We ran r2SCAN+D4 on C12H18Cd2Cl4N6Se2 in P-1 (remark: doubtful: it includes the strain energy of another functional's geometry) and found that its formation energy is -0.27 eV per atom.
We ran MACE-MPA-0 (machine-learned potential) on Sc3S4 in I-43d and found that its formation energy is -1.79 eV per atom.
When Ag2SrF8 in I422 is calculated with LDA (remark: doubtful: it includes the strain energy of another functional's geometry), the formation energy is -1.99 eV per atom.
We ran SCAN on WNbB2 in Amm2 (remark: doubtful: it includes the strain energy of another functional's geometry) and found that its formation energy is -0.54 eV per atom.
When Al2Ga5P4Sb3 in R3m is calculated with PBEsol, the formation energy is -0.20 eV per atom.
As measured, ZnAu (Pm-3m) has a formation enthalpy of -46.1 kJ/mol (298 K). We ran PET-MAD-S 1.6 (machine-learned potential) on ZnAu in P21/m and found that its formation energy is -0.22 eV per atom.
When Fe2Ga in P-3m1 is calculated with HSE06, the formation energy is -0.13 eV per atom.
We ran PET-OMAD-S (machine-learned potential) on PdRhAs in P-62m and found that its formation energy is -0.44 eV per atom.
We ran revTPSS on In6Rh4Sc3Hf3 in Amm2 (remark: doubtful: it includes the strain energy of another functional's geometry) and found that its formation energy is -0.63 eV per atom.
We ran PET-MAD-S 1.6 (machine-learned potential) on RuZrTa6 in I4/mmm and found that its formation energy is -0.07 eV per atom.
We ran BEEF-vdW on AgIn3As2S2 in P-4m2 and found that its formation energy is -0.33 eV per atom.
In the lab, CuAu3 (phase not stated) shows a formation enthalpy of -16.1 kJ/mol (298 K). When CuAu3 in P63/mmc is calculated with PBEsol, the formation energy is -0.02 eV per atom.
We ran PBEsol on RhPrSi in P4/nmm and found that its formation energy is -0.95 eV per atom.
When Sn2Cu3Sb in P4/mmm is calculated with OFR2, the formation energy is 0.31 eV per atom.
We ran r²SCAN on NbLuSe4 in C2/c and found that its formation energy is -1.23 eV per atom.
When Ni3Ru2Co2 in R3m is calculated with r²SCAN (remark: doubtful: it includes the strain energy of another functional's geometry), the formation energy is 0.15 eV per atom.